DFT results

ZnInAsSe in R3m, no. 160, Ag_i by a hydrogen-like model (on r2SCAN+rVV10's band mass) (remark: a hydrogen-like estimate) => defect donor level below the conduction band edge 0.01 eV, ionization energy of the deepest defect level, measured from the nearer band edge 0.01 eV
Sr5Ga6O14 in P21/c, no. 14, Ge_Ga by r2SCAN, against HSE06's band edges => defect donor level below the conduction band edge 0.60 eV, acceptor ionization energy 4.23 eV, ionization energy of the deepest defect level, measured from the nearer band edge 0.60 eV
In4GeS4 in Pa-3, interstitial C by r2SCAN, against HSE06's band edges => defect donor level below the conduction band edge 0.98 eV, ionization energy of the deepest defect level, measured from the nearer band edge 0.98 eV
Cu2HgSnSe3S in Cm, interstitial Li by a hydrogen-like model (on r2SCAN's band mass) (remark: a hydrogen-like estimate) => defect donor level below the conduction band edge 0.01 eV, ionization energy of the deepest defect level, measured from the nearer band edge 0.01 eV
Sc2TeS2 in Immm, no. 71, Cu_i by a hydrogen-like model (on r2SCAN+rVV10's band mass) (remark: a hydrogen-like estimate) => defect donor level below the conduction band edge 0.03 eV, ionization energy of the deepest defect level, measured from the nearer band edge 0.03 eV
CdBe2Se3 in Fdd2, no. 43, Cu_i by r2SCAN, against HSE06's band edges => defect donor level below the conduction band edge 0.66 eV, ionization energy of the deepest defect level, measured from the nearer band edge 0.66 eV
3C-SiC in F-43m, Pd on Si's site by r2SCAN, against HSE06's band edges => defect donor level below the conduction band edge 0.99 eV, acceptor ionization energy 1.76 eV, ionization energy of the deepest defect level, measured from the nearer band edge 0.99 eV, defect emission peak energy 1.00 eV, classical carrier capture barrier ΔEb 1.04 eV
Hf2(CN2)N2 in P-3m1, no. 164, vanadium substitutional on Hf by r2SCAN, against HSE06's band edges => defect donor level below the conduction band edge 1.41 eV, acceptor ionization energy 2.38 eV, ionization energy of the deepest defect level, measured from the nearer band edge 1.41 eV, defect emission peak energy 1.29 eV, classical carrier capture barrier ΔEb 0.50 eV
Mg2CdSeS2 in Cmc21, interstitial Cl by r2SCAN+rVV10, against HSE06's band edges => defect donor level below the conduction band edge 1.61 eV, acceptor ionization energy 1.83 eV, ionization energy of the deepest defect level, measured from the nearer band edge 1.61 eV
In2AlSb3 in I-4m2, no. 119, Fe_i by r2SCAN+rVV10, against HSE06's band edges => defect donor level below the conduction band edge 0.18 eV, ionization energy of the deepest defect level, measured from the nearer band edge 0.18 eV
Cd2OSe in I-42d, no. 122, Ag_i by a hydrogen-like model (on r2SCAN's band mass) (remark: a hydrogen-like estimate) => defect donor level below the conduction band edge 0.01 eV
Cu2Ga2Te3S in C2, Cr on Cu's site by r2SCAN+rVV10, against HSE06's band edges => defect donor level below the conduction band edge 1.00 eV, ionization energy of the deepest defect level, measured from the nearer band edge 0.47 eV, defect emission peak energy 0.90 eV, classical carrier capture barrier ΔEb 1.92 eV
ordered In0.75Al0.25As in P-43m, no. 215, Li_i by a hydrogen-like model (on r2SCAN+rVV10's band mass) (remark: a hydrogen-like estimate) => defect donor level below the conduction band edge 0.01 eV, ionization energy of the deepest defect level, measured from the nearer band edge 0.01 eV
Cd2SnSiAs4 in I-4, Co on Si's site by r2SCAN+rVV10, against HSE06's band edges => defect donor level below the conduction band edge 0.67 eV, acceptor ionization energy 0.49 eV, ionization energy of the deepest defect level, measured from the nearer band edge 0.42 eV
GeAs2Se4 in R-3m, interstitial C by r2SCAN+rVV10, against HSE06's band edges => defect donor level below the conduction band edge 0.59 eV, acceptor ionization energy 0.29 eV, ionization energy of the deepest defect level, measured from the nearer band edge 0.29 eV
Au2(SeO3)2(SeO4) in Cmc21, N on O's site by r2SCAN+rVV10, against HSE06's band edges => defect donor level below the conduction band edge 0.99 eV, ionization energy of the deepest defect level, measured from the nearer band edge 0.99 eV
AlOF in Pnma, no. 62, H_i by r2SCAN, against HSE06's band edges => defect donor level below the conduction band edge 2.33 eV, ionization energy of the deepest defect level, measured from the nearer band edge 2.33 eV, acceptor ionization energy 5.13 eV, defect formation energy of interstitial hydrogen in the +1 charge state for EF at the top of the valence band -2.37 eV
ordered Hf0.5Ti0.5O2 in P21212, no. 18, Ar_i by r2SCAN, against HSE06's band edges => defect donor level below the conduction band edge 1.52 eV, ionization energy of the deepest defect level, measured from the nearer band edge 1.52 eV
MgO in Fm-3m, interstitial Na by a hydrogen-like model (on r2SCAN's band mass) (remark: a hydrogen-like estimate) => defect donor level below the conduction band edge 0.05 eV, ionization energy of the deepest defect level, measured from the nearer band edge 0.05 eV
Sr2Sc2O5 in C2/m, no. 12, Cu_Sc by r2SCAN, against HSE06's band edges => defect donor level below the conduction band edge 4.59 eV, acceptor ionization energy 1.67 eV, ionization energy of the deepest defect level, measured from the nearer band edge 1.78 eV
ordered ZnSn0.5Si0.5P2 in I-4, no. 82, Au_Zn by r2SCAN, against HSE06's band edges => defect donor level below the conduction band edge 1.71 eV, acceptor ionization energy 0.72 eV, ionization energy of the deepest defect level, measured from the nearer band edge 0.72 eV
Pb2MgO5 in Cmcm, no. 63, Sn_Pb by r2SCAN, against HSE06's band edges => defect donor level below the conduction band edge 0.96 eV, ionization energy of the deepest defect level, measured from the nearer band edge 0.48 eV
Li2TaNbO6 in R3, Zr on Nb's site by r2SCAN, against HSE06's band edges => defect donor level below the conduction band edge 4.11 eV, acceptor ionization energy 1.03 eV, ionization energy of the deepest defect level, measured from the nearer band edge 1.03 eV
Sr2Si5N8 in Pmn21, no. 31, Li_i by r2SCAN, against HSE06's band edges => defect donor level below the conduction band edge 0.73 eV, ionization energy of the deepest defect level, measured from the nearer band edge 0.73 eV
Ag3SbSe4 in I-42m, interstitial Li by a hydrogen-like model (on r2SCAN's band mass) (remark: a hydrogen-like estimate) => defect donor level below the conduction band edge 0.01 eV, ionization energy of the deepest defect level, measured from the nearer band edge 0.01 eV
AgCuCdGeSe4 in I-4, no. 82, H_i by a hydrogen-like model (on r2SCAN's band mass) (remark: a hydrogen-like estimate) => defect donor level below the conduction band edge 0.01 eV, ionization energy of the deepest defect level, measured from the nearer band edge 0.01 eV
MoN2 in P-6m2, no. 187, Br_N by r2SCAN, against HSE06's band edges => defect donor level below the conduction band edge 0.37 eV, ionization energy of the deepest defect level, measured from the nearer band edge 0.62 eV
Y3Si6N11 in P4bm, no. 100, Pd_i by r2SCAN, against HSE06's band edges => defect donor level below the conduction band edge 2.29 eV, ionization energy of the deepest defect level, measured from the nearer band edge 2.02 eV
As16S17 in P1, no. 1, vanadium substitutional on As by r2SCAN+rVV10, against HSE06's band edges => defect donor level below the conduction band edge 1.89 eV, acceptor ionization energy 1.56 eV, ionization energy of the deepest defect level, measured from the nearer band edge 0.97 eV, defect emission peak energy 1.05 eV, classical carrier capture barrier ΔEb 0.55 eV
Mg4CdSe5 in P3m1, Bi on Se's site by r2SCAN+rVV10, against HSE06's band edges => defect donor level below the conduction band edge 1.88 eV, acceptor ionization energy 1.58 eV, ionization energy of the deepest defect level, measured from the nearer band edge 1.04 eV
CdSnSb2 in I-42d, no. 122, Zn_i by r2SCAN+rVV10, against HSE06's band edges => defect donor level below the conduction band edge 0.06 eV, ionization energy of the deepest defect level, measured from the nearer band edge 0.06 eV
In7Te10 in R32, no. 155, F_i by r2SCAN+rVV10, against HSE06's band edges => defect donor level below the conduction band edge 0.83 eV, acceptor ionization energy 0.89 eV, ionization energy of the deepest defect level, measured from the nearer band edge 0.83 eV